Calculated properties

With r²SCAN+rVV10, we obtain for octafluorocyclobutane adsorbed on fluorinated β-Ga2O3(010), with 2.9 terminal F and 8.7 bridging F per nm² (adsorbed without dissociation, 0.73/nm²) (remark: the surface is metastable, as it has a lower form) a surface deformation energy of 0.02 eV, an adsorbate strain energy (distortion/interaction analysis) of 0.03 eV, an interaction energy between the distorted adsorbate and distorted surface of -0.77 eV and a nonlocal correlation contribution to the adsorption energy (dispersion) of -0.39 eV.
With hybrid DFT (HSE06), we obtain for chlorine at an interstitial site in 1T-HfS2 (μi = μi(pure element) for every species) (remark: a lower state may be missing; the guest may have taken a host atom's site; not checked against measurements) a ΔEf(q = +1) with the Fermi energy at the VBM of 0.07 eV.
Calculations on substitutional sulfur next to oxygen at an interstitial site in Ge (lowest formation energy configuration for each q) with hybrid DFT (HSE06) yield a (2+/+) double donor level above the valence band of 0.23 eV, a pressure coefficient of the (+2/+1) charge transition level with respect to the valence band edge of 10 meV/GPa and a ∂(E_CBM − ε(+2/+1))/∂P of 41 meV/GPa.
Calculations on silicon on the gallium site next to interstitial nitrogen in GaN (charge +1, Cs symmetry, local vibrational mode: the 8th highest of 11, in a phonon gap) with DFT (r2SCAN) yield a proportion of the vibrational mode's kinetic energy localised on the nitrogen of the defect of 0.27, a mode kinetic energy fraction on N at 1.35 Å from the defect's N of 0.17, a proportion of the vibrational mode's kinetic energy carried by an N neighbour 1.78 Å away from the Si of the defect (greater share of 2 such neighbours) of 0.15, a KE(N)/KE(mode) for N at 1.78 Å from defect Si (lower ratio of 2 such atoms) of 0.12, a proportion of the vibrational mode's kinetic energy localised on the silicon of the defect of 0.08 and a kinetic energy fraction of the mode localized on a Ga neighbor at 1.93 Å from the defect N of 0.05.
With r²SCAN+rVV10, we obtain for sphalerite-type GaN with Li and Ti occupying 4.17% and 8.33% of the cation sublattice, respectively (no applied stress, one SQS realization with cell contents Ga42Ti4Li2N48) a V per cation of 22.80 Å³.
Calculations on one Xe atom in amorphous-phase GeSe2 (lowest-energy site in one cell, centered 1.84 Å from the nearest atom of the pristine glass, shortest contact Xe–Se 3.60 Å) with rev-vdW-DF2 on r²SCAN+rVV10 geometries (remark: not checked against measurements; a learned potential made the glass; counted from a lower form of the glass) yield a gas insertion energy E_ins (w.r.t. the free gas, negative for binding) of -0.17 eV.
With DFT (r2SCAN), we obtain for an O atom (bonded to 1 In and 3 Zn at 1.89 to 2.25 Å) in amorphous InGaZnO_x (In/Ga/Zn molar ratio 2/1/1) (sample 8, generated by quenching, no defect introduced) (remark: such values missed their lab check; a learned potential made the glass) a C_Q(¹⁷O) of 1.42 MHz and a quadrupole asymmetry parameter η of 0.36.
With rev-vdW-DF2, we obtain for SiH3N(CH3)2 adsorbed on the PF3-precovered Si-terminated CoSi2(111) surface (1.8 PF3/nm²) (slab cell with a surface area of 1.12 nm²) an adsorbate net charge from Bader charge analysis of 0.04 e, an adsorption-induced work function change of -0.92 eV and a maximum harmonic vibrational wavenumber of the adsorbate of 3060 cm⁻¹.